At the r2SCAN+U level, Mg30ZnVO32 [P4/mmm] shows a mean Bader charge (Mg) of 1.74 e, a mean Bader charge (Zn) of 1.30 e, a mean Bader charge (V) of 1.44 e and a mean Bader charge (O) of -1.72 e.
At the r2SCAN+rVV10 level, HgIBr [Cmc2<sub>1</sub>, orthorhombic] shows a bulk modulus of 12 GPa.
At the r2SCAN+rVV10 level, hafnium zirconium sulfide (Hf<sub>2</sub>ZrS<sub>6</sub>) [C2/m, monoclinic] shows an elastic constant (C46) of 26.9 GPa.
According to HSE, WMoSeS3 [P3m1] has a theoretical band gap of 1.12 eV.
At the r²SCAN level, manganese gallium germanide (Mn<sub>2</sub>GaGe) [I4mm, tetragonal] shows a formation energy of -0.11 eV/atom.
According to r²SCAN, scandium iron boride (ScFe<sub>3</sub>B<sub>2</sub>) [P6/mmm, hexagonal] has a magnetisation of 0.85 T and a spin polarisation at Fermi level of -52 %.
At the r2SCAN+U level, Cr<sub>4</sub>O<sub>3</sub>F<sub>9</sub> [P1, triclinic] shows a shear modulus of 55.1 GPa, a Young's modulus of 122 GPa, a Poisson ratio of 0.10, a density of 3.92 g/cm³, a hydrostatic bulk modulus of 45.3 GPa and a universal anisotropy index of 2.3.
At the r²SCAN level, NaNpF6 [Fm-3m] shows a magnetisation of 0.14 T.